| crystal | space group | theory | energy width of the hyperbolic regime [eV] | C*ab | L* | CIE a* | CIE b* | minimum plasma energy over polarizations [eV] |
|---|---|---|---|---|---|---|---|---|
| L10 TiGa | P4/mmm | r2SCAN meta-GGA | 0.00 | 2 | 74 | 1 | 1 | 4.42 |